Computed values

* excess Co atom in non-crystalline SrTiO₃, in the +1 charge state, mean over the most stable site of each cell: DFT (r2SCAN) (remark: a learned potential made the glass) Bader charge of Co 0.79 e, net spin moment 2 μB
* amorphous In-Ga-Zn-O (In:Ga:Zn = 5:1:3), O atom (of those within 4 Å) whose 1s level changes most at an O vacancy holding one H (charge +1): HSE06 on r2SCAN geometries (remark: such values missed their lab check; a learned potential made the glass; some sites aren't minima in HSE06; some sites include a lasting rearrangement of the glass) size of the quadrupole coupling C_Q of ¹⁷O (mean over 18 sites) 3.47 MHz, size of the quadrupole coupling C_Q of ¹⁷O (lowest of 18 sites) 1.29 MHz, size of the quadrupole coupling C_Q of ¹⁷O (highest of 18 sites) 5.85 MHz, scatter (1σ) of the size of the quadrupole coupling C_Q of ¹⁷O (over 18 sites) 1.39 MHz, size of the quadrupole coupling C_Q of ¹⁷O (mean over the 4 sites where it's bonded to 3 In and 1 Zn) 2.23 MHz
* CH₃CCH₂* → CH₃CCH* + H* on the Al-terminated NiAl(100) surface: harmonic transition-state theory on rev-vdW-DF2 (remark: this method missed its lab check on barriers) log10 of the forward rate constant in s⁻¹ (200 °C) 8.5, log10 of the forward rate constant in s⁻¹ (300 °C) 9.3, log10 of the forward rate constant in s⁻¹ (400 °C) 9.8, log10 of the backward rate constant in s⁻¹ (300 °C, per site at unit coverages) 5.4
* bare GaN(10-10), C atom (bonded to 3 H and N; one of 8 alike) of intact adsorbed Sn(NMe2)4, coverage 1.01 per nm²: r2SCAN+rVV10 shortest bond length C-H 1.09 Å, longest bond length C-H 1.10 Å, bond length C-N 1.44 Å, height above the adsorbate-free surface's top heavy atom 4.4 Å
* CH₃C(CH₃)NCHCH₂* → CH₃C(CH₃)NCHCH* + H* on the Al-terminated Ni₂Al₃(101̄1) surface: rev-vdW-DF2 C-H distance in the transition state (breaking bond) 1.71 Å, magnitude of the transition state's imaginary frequency (rigid slab) 1015 cm-1, net Bader charge on the adsorbate in the transition state -2.33 e, zero-point correction to the forward barrier -0.21 eV
* interstitial Si near the interface of HfO2/SiO2 on Si(001), 2.6 Å into the amorphous SiO2 from interface 1, the upper (001) face of Si against SiO2, bonded to 2 O at charge +2, bonded to 1 O + 2 Si at charge -2: hybrid DFT (HSE06) (remark: one site in one model; includes a wider rearrangement of the stack; the defect moves or rebonds away from this site; not converged with the cell's size; this method missed its lab check) effective correlation energy U (charge -1) 0.01 eV
* HfO₂:(Sc,V) in the polar Pca2₁ phase, on 6.25% and 6.25% of cation sites respectively, stress-free, Hf₂₈Sc₂V₂O₆₄ SQS supercell, one configuration: DFT (PBEsol) (remark: not checked against measurements; uncertain, as one strain is very soft) Hill bulk modulus 173 GPa, Hill shear modulus 90 GPa
* a parallel bilayer of GaSe midway between AbbA BccB and AbbA CaaC stacking, under a vertical pressure of 8 GPa, sites lettered from the bottom, anions in capitals: DFT-LDA (remark: not checked against measurements) energy (enthalpy) relative to AbbA BccB stacking 87.35 meV per unit cell, interlayer spacing between the facing atomic planes 2.606 Å